Computed values

Within scalar-relativistic r2SCAN, a pair of neutral Cs and Pb atoms in vacuum (lowest electronic state found, positive if the Pb end is positive) is found to have a μ(R = 2.6 Å) of -5.62 D, a μ(R = 2.8 Å) of -6.99 D and a μ(R = 3 Å) of -8.06 D. Within transition-state theory on rev-vdW-DF2//r2SCAN+rVV10, the reaction OH* + Hthd → thd* + H2O (Hthd = 2,2,6,6-tetramethyl-3,5-heptanedione (enol)) on methylated a-SiO2 (SiOCH model) with 2.8 Si-CH3 and 1.4 OH per nm² (1.45 nm² cell, gas at 10 Pa) (remark: this method missed its lab check on sticking probabilities; a higher saddle may lie on the way; one patch of a glass that a learned potential made; the slab may have a lower form) is found to have a log10(r_net / s⁻¹) per site at 150 °C, competing reactions neglected of -15.5, a log10(r_net / s⁻¹) per site at 250 °C, competing reactions neglected of -13.1, a log10(r_net / s⁻¹) per site at 350 °C, competing reactions neglected of -11.5 and a log10(r_net / s⁻¹) per site at 450 °C, competing reactions neglected of -10.3. Within RPBE//rev-vdW-DF2, the reaction Co(CH2CHCH2)(CO)3(g) + 4 SiH2I2(g) → CoSi2(s) + 2 SiI4(g) + CH3CHCH2(g) + 3 CO(g) + 7/2 H2(g) (remark: this method missed its lab check, putting depositions too far uphill) is found to have a ZPE-uncorrected reaction energy (electronic energies only) of 0.58 eV, a free energy change of the reaction at 200 °C, 1 bar of each gas of -2.02 eV, a free energy change of the reaction at 300 °C, 1 bar of each gas of -2.51 eV and a free energy change of the reaction at 400 °C, 1 bar of each gas of -3.01 eV. The reaction Si-O + NH3 → Si-NH2 + H-O of one molecule with one Si-O bond in a-SiOCN containing 11 at.% H (Si40O40N18C10H14 cell) (at one 1.63 Å bond picked as typical, with the attacked Si bonded to 1 O, 2 N and 1 C, and the leaving O to 2 Si at an angle of 114° to the bond) was studied in PBE0-D3(BJ) on r2SCAN+rVV10 geometries (remark: not checked against measurements; the glass is a bond-switching model), where its pre-reaction complex (PRC) formation energy from the free gas molecule and the empty glass host equals -0.74 eV.